Calculated properties

At the PBE0-D3(BJ)//ωB97X-D3(BJ) level, the gas-phase dissociative ionization e⁻ + Cu(Me-amd)2 → Cu(Me-amd)⁺ + Me-amd + 2 e⁻ (Me-amd: N,N'-dimethylacetamidinato) (remark: not checked against measurements) shows a thermochemical threshold at 0 K of 9.63 eV.
According to r2SCAN-D4//ωB97X-D3(BJ), the gas-phase dissociative ionization e⁻ + TiF3(NMe2) → TiF3 + NMe2⁺ (rearranged) + 2 e⁻ (remark: not checked against measurements) has a thermochemical threshold at 0 K of 9.26 eV.
At the ωB97M-V//ωB97X-D3(BJ) level, the gas-phase ion-pair formation e⁻ + La(NH2)(OiPr)2 → La(OiPr)2⁺ + NH2⁻ + e⁻ (remark: not checked against measurements) shows a thermochemical threshold at 0 K of 7.89 eV.
At the r2SCAN-D4//ωB97X-D3(BJ) level, the gas-phase ion-pair formation e⁻ + WOCl4(py) → WOCl3(py)⁺ + Cl⁻ + e⁻ (py: pyridine) (remark: not checked against measurements) shows a thermochemical threshold at 0 K of 6.24 eV.
According to CCSD(T)//ωB97X-D3(BJ), the gas-phase dissociative electron attachment e⁻ + Mo(EtCp)H2 → MoH2 + EtCp⁻ (remark: not checked against measurements) has a thermochemical threshold at 0 K of 1.89 eV.
According to B2GP-PLYP-D3(BJ)//ωB97X-D3(BJ), Cr(CO)$_{4}$(N$_{2}$)⁻ formation through loss of neutral CO in DEA to gaseous Cr(CO)$_{5}$(N$_{2}$) (remark: not checked against measurements; the double hybrid and the other functionals disagree; spin-contaminated) has a thermochemical threshold at 0 K of 0.52 eV.
At the CCSD(T)//ωB97X-D3(BJ) level, dissociative electron ionisation of an isolated WFCl$_{4}$ molecule into WFCl$_{3}$⁺, atomic chlorine and 2 outgoing electrons (remark: not checked against measurements) shows a thermochemical threshold at 0 K of 11.23 eV.
At the PBE0-D3(BJ)//ωB97X-D3(BJ) level, the gas-phase dissociative ionization e⁻ + Sc(NMe2)3 → Sc(NMe2)2⁺ + NMe2 + 2 e⁻ (remark: not checked against measurements) shows a thermochemical threshold at 0 K of 8.86 eV.